## ReMoO6 [P4/mnc]
GGA-PBE results
remark: doubtful: it includes the strain energy of another functional's geometry
configurational energy (P4212 ordering taken as zero): -11.23 meV atom⁻¹